Calculated properties

CuAg₄ (P4/nmm); r2SCAN meta-GGA; 400–700 nm absorption cross section per volume of a sphere in water in the small-particle limit: 45 μm²/μm³; 700–1350 nm absorption cross section per volume of a sphere in water in the small-particle limit: 0.56 μm²/μm³
Ti₅VC₅ (C2/m); r2SCAN meta-GGA; 400–700 nm absorption cross section per volume of a sphere in water in the small-particle limit: 13 μm²/μm³; 700–1350 nm absorption cross section per volume of a sphere in water in the small-particle limit: 5.2 μm²/μm³
Li2Nd2Ge3 (Cmcm); r2SCAN meta-GGA; 400–700 nm absorption cross section per volume of a sphere in water in the small-particle limit: 12 μm²/μm³; 700–1350 nm absorption cross section per volume of a sphere in water in the small-particle limit: 5.6 μm²/μm³
Y₂Zr₂N₃ (C2/m); r2SCAN meta-GGA; 400–700 nm absorption cross section per volume of a sphere in water in the small-particle limit: 23 μm²/μm³; 700–1350 nm absorption cross section per volume of a sphere in water in the small-particle limit: 8.2 μm²/μm³
Sr2Ag6InGa (C2/m); r2SCAN meta-GGA; 400–700 nm absorption cross section per volume of a sphere in water in the small-particle limit: 30 μm²/μm³; 700–1350 nm absorption cross section per volume of a sphere in water in the small-particle limit: 4.4 μm²/μm³
Ca2YMg9 (R-3m); r2SCAN meta-GGA; 400–700 nm absorption cross section per volume of a sphere in water in the small-particle limit: 20 μm²/μm³; 700–1350 nm absorption cross section per volume of a sphere in water in the small-particle limit: 4.1 μm²/μm³
Sr₂Zn₄SnSi₃ (P-4m2); r2SCAN meta-GGA; 400–700 nm absorption cross section per volume of a sphere in water in the small-particle limit: 9.7 μm²/μm³; 700–1350 nm absorption cross section per volume of a sphere in water in the small-particle limit: 7.0 μm²/μm³
Y₂RuSi₂ (P4/mbm); r2SCAN meta-GGA; 400–700 nm absorption cross section per volume of a sphere in water in the small-particle limit: 15 μm²/μm³; 700–1350 nm absorption cross section per volume of a sphere in water in the small-particle limit: 6.6 μm²/μm³
Cu₉Al₂Ge (P4/mmm); r2SCAN meta-GGA; 400–700 nm absorption cross section per volume of a sphere in water in the small-particle limit: 25 μm²/μm³; 700–1350 nm absorption cross section per volume of a sphere in water in the small-particle limit: 2.1 μm²/μm³
YMg₂ZnSn₂ (Pmc2₁); r2SCAN meta-GGA; 400–700 nm absorption cross section per volume of a sphere in water in the small-particle limit: 10 μm²/μm³; 700–1350 nm absorption cross section per volume of a sphere in water in the small-particle limit: 4.0 μm²/μm³
RhPt₄Cu₃ (I4/mmm); r2SCAN meta-GGA; 400–700 nm absorption cross section per volume of a sphere in water in the small-particle limit: 13 μm²/μm³; 700–1350 nm absorption cross section per volume of a sphere in water in the small-particle limit: 2.3 μm²/μm³
Hf₃ZrSi₄ (Pm); r2SCAN meta-GGA; 400–700 nm absorption cross section per volume of a sphere in water in the small-particle limit: 14 μm²/μm³; 700–1350 nm absorption cross section per volume of a sphere in water in the small-particle limit: 4.8 μm²/μm³
Chevrel-phase SnMo₆Se₈; r2SCAN meta-GGA; 400–700 nm absorption cross section per volume of a sphere in water in the small-particle limit: 7.4 μm²/μm³; 700–1350 nm absorption cross section per volume of a sphere in water in the small-particle limit: 2.4 μm²/μm³
Y₃Al₂Sn₂ (Immm); r2SCAN meta-GGA; 400–700 nm absorption cross section per volume of a sphere in water in the small-particle limit: 14 μm²/μm³; 700–1350 nm absorption cross section per volume of a sphere in water in the small-particle limit: 5.6 μm²/μm³
La₃P (Pnma); r2SCAN+rVV10; 400–700 nm absorption cross section per volume of a sphere in water in the small-particle limit: 23 μm²/μm³; 700–1350 nm absorption cross section per volume of a sphere in water in the small-particle limit: 4.5 μm²/μm³
Ti5Sn3As (P63/mcm); r2SCAN meta-GGA; 400–700 nm absorption cross section per volume of a sphere in water in the small-particle limit: 14 μm²/μm³; 700–1350 nm absorption cross section per volume of a sphere in water in the small-particle limit: 5.3 μm²/μm³